## cubic ZnCdK2F6 (Fm-3m)
PBEsol results
E_form: -2.48 eV atom⁻¹

## In2GaPAs2 (P3m1)
PBEsol results
softest optical mode frequency at q = 0 (negative if unstable): 43.99 cm⁻¹
orientation-averaged phonon thermal conductivity at 300 K: 19.11 W/mK
lattice thermal conductivity perpendicular to the c axis at 300 K: 19.57 W/mK
lattice thermal conductivity parallel to c (300 K): 18.20 W/mK
average κL at 300 K (isotopically pure): 19.22 W/mK

## tetragonal Ag3RuY4 (P4/mmm)
r²SCAN-L results
density of electronic states g(E) within roughly 0.2 eV on either side of the Fermi level: 0.751 states/eV per atom

## SnS2 (Fd-3m), +5.4% shear strain between [001] and [110]
r2SCAN results
E_strained − E_unstrained: 8.320 meV atom⁻¹
τ: 2.086 GPa

## orthorhombic ZnCu2SiS2Se2 (Fmm2)
PBEsol results
softest optical mode frequency at q = 0 (negative if unstable): 68.83 cm⁻¹

## CuGaSeTe (Cc)
PBEsol results
Debye temperature (elastic): 254.2 K

## GaAl3As4 (P-3m1)
PBEsol results
E_form: -0.19 eV atom⁻¹

## B1 CdS, uniaxial strain ∥ [111]: +1%
PBEsol+D3 results
E_strained − E_unstrained: 0.536 meV atom⁻¹
uniaxial stress (tension positive): 0.885 GPa

## rhombohedral Cu4KP3 (R-3m)
HSE06 results
E_form: -0.06 eV atom⁻¹

## tetragonal Pt4Ti3 (I4/mmm), +1.6% [100] uniaxial strain, lateral dimensions fixed
PET-MAD-S 1.6 (machine-learned potential) results
E_strained − E_unstrained: 2.290 meV atom⁻¹
uniaxial stress (tension positive): 2.748 GPa

## rhombohedral MoZrTaP3 (R3), at the lattice parameters of TaNbMoP3
r2SCAN results
⟨dNN⟩: 2.488 Å
mean distance d_avg of the 6 nearest atoms from the Zr site: 2.533 Å

## hexagonal Re9CN2 (P-62m)
r2SCAN results
average volume per atom: 12.3 Å³ per atom

## tetragonal Ga6CuCa (P4/mmm)
BLYP results
remark: doubtful: it includes the strain energy of another functional's geometry
E_form: -0.17 eV atom⁻¹

## TiNbAl2 (P4/mmm)
PBEsol results
B0: 139 GPa

## hexagonal ordered Mg0.75Zn0.25O (P-6m2), under biaxial strain of +1.5% in the (0001) plane, other dimensions fixed
PBEsol results
E_strained − E_unstrained: 4.054 meV atom⁻¹
average in-plane normal stress (+ tensile, − compressive): 4.314 GPa

## monoclinic AuInI2 (C2/m), uniaxial strain ∥ [100]: +1%
MACE-MPA-0 (machine-learned potential) results
average volume per atom: 42.2 Å³ per atom

## tetragonal BiIn4Sb2Se (I-42m)
HSE06 results
average volume per atom: 35.9 Å³ per atom

## RuAlCl6 (R-3m)
optB88-vdW results
remark: not the ground state
highest spin magnetic moment among all atomic sites: 0.754 μ_B

## tetragonal AgTaHf (P4/nmm)
HSE06 results
average volume per atom: 19.0 Å³ per atom

## orthorhombic ZnFr2Te2 (Ibam)
PET-MAD-S 1.6 (machine-learned potential) results
softest optical mode frequency at q = 0 (negative if unstable): 28.07 cm⁻¹

## Mn2FeAl (F-43m)
MS-B86bl results
density of electronic states g(E) within roughly 0.2 eV on either side of the Fermi level: 0.928 states/eV per atom
average electron speed at the Fermi level: 2.142 10⁵ m/s
DOS spin polarization near EF: 5.42 %
highest spin magnetic moment among all atomic sites: 3.377 μ_B

## NaC2S2 (C2/m)
r2SCAN results
average volume per atom: 20.2 Å³ per atom

## trigonal GaTaHfC (P-3m1)
MS1 results
remark: doubtful: it includes the strain energy of another functional's geometry
E_form: -0.64 eV atom⁻¹

## monoclinic Ca4SeSF4 (C2/m)
SevenNet-0 (machine-learned potential) results
vt (polycrystal): 3.109 km/s
Debye temperature (elastic): 390.8 K